Calculated properties

## hydroxylated anatase TiO2(001), with 4.7 terminal OH per nm², reaction O-TiI3* + H2O → O-TiI2(OH)* + HI (co-reactant's ligand exchange; following O-H* + TiI4 → O-TiI3* + HI; the grafted Ti is bonded to one O and one OH of the surface), 1.28 nm² cell
HSE06-D3(BJ)//r²SCAN+rVV10 results
remark: r2SCAN+rVV10 missed its lab check on barriers; a higher saddle may lie on the way; the barrier may be largely the molecule's release from another site; the saddle covers only part of the step
activation barrier relative to the adsorbed state: 0.99 eV
TS energy vs. separated reactants: 0.04 eV
reverse barrier relative to an intermediate state: 0.56 eV
overall barrier height, largest energy difference between any state and a later, higher one, counting desorption: 1.06 eV

## amorphous Al2O3 surface with an F coverage of 7.2 nm⁻², ligand transfer F* + GeCl4 → Cl* + GeFCl3, which hands Cl to a top Al atom (originally bonded to 2 O and 2 F), in-plane supercell area: 1.11 nm2
ωB97M-V//r²SCAN+rVV10 results
remark: r2SCAN+rVV10 missed its lab check on barriers; a lower path may exist; one patch of a glass that a learned potential made; the surface is metastable, as it has a lower form
activation barrier relative to the adsorbed state: 0.90 eV
ETS relative to the separated reactants: 0.27 eV
energy barrier of the back reaction from the adsorbed products: 0.35 eV
maximum energy climb along the path through desorption, from any state to a later one: 0.94 eV

## β-Si3N4(0001) facet functionalized with F at 6.0/nm² and NH at 6.0/nm², ligand transfer F* + Hacac → acac* + HF, which hands acac to a top Si atom (originally bonded to 3 N and 1 F), in-plane supercell area: 1.50 nm2
ωB97M-V//r²SCAN+rVV10 with a CCSD(T) cluster correction results
remark: r2SCAN+rVV10 missed its lab check on barriers
activation barrier relative to the adsorbed state: 2.21 eV
ETS relative to the separated reactants: 1.63 eV
energy barrier of the back reaction from the adsorbed products: 1.40 eV
maximum energy climb along the path through desorption, from any state to a later one: 2.21 eV

## bare GaP (110) surface, reaction Sb(CH3)3(g) → Sb(CH3)2* + CH3* (dissociative adsorption; Sb(CH3)2 goes to the P atom and CH3 to the Ga atom) at two bonded surface atoms (bare Ga and bare P), computational cell spanning 1.25 nm^2
r²SCAN+rVV10 results
remark: this method missed its lab check on barriers; a higher saddle may lie on the way
energy barrier relative to the adsorbed reactants: 1.78 eV
energy of the transition state with respect to the infinitely separated reactants: 0.56 eV
activation barrier for the reverse reaction: 2.06 eV